## bare Cu(111) surface, reaction TiBr4 → TiBr3* + Br*, 0.88 nm² surface unit cell
r2SCAN+rVV10 results
remark: a structure isn't fully relaxed
Bader charge of the reacting Cu atom at the transition state: 0.04 e
Bader charge of the reacting Ti atom at the transition state: 1.60 e
Bader charge of the reacting Br atom at the transition state: -0.50 e